Simulation summary

With r²SCAN, we obtain for the copper indium oxide Cu<sub>3</sub>InO<sub>6</sub> [P-3m1] a density of 5.79 g/cm3 and a cohesive energy per atom of 3.94 eV atom⁻¹. With r²SCAN, we obtain for the strontium tin selenide SrSn<sub>2</sub>Se<sub>5</sub> [P6<sub>3</sub>/mcm] a density of 5.16 g/cm3, an energy relative to the most stable decomposition products of 294 meV/atom, a cohesive energy per atom of 3.24 eV atom⁻¹ and a density of states at the Fermi energy of 0.58 per eV per atom. Calculations on the magnesium iron selenide Mg<sub>2</sub>Fe<sub>2</sub>Se<sub>5</sub> [C2/m] with r2SCAN+rVV10 yield a density of 4.42 g/cm3, an energy relative to the most stable decomposition products of 310 meV/atom, a cohesive energy per atom of 3.55 eV atom⁻¹ and a density of states at the Fermi energy of 0.26 per eV per atom. Calculations on TaAu<sub>2</sub> intermetallic [P6/mmm] with r²SCAN yield a density of 18.59 g/cm3, an energy relative to the most stable decomposition products of 43 meV/atom, a cohesive energy per atom of 4.99 eV atom⁻¹ and a density of states at the Fermi energy of 0.27 per eV per atom.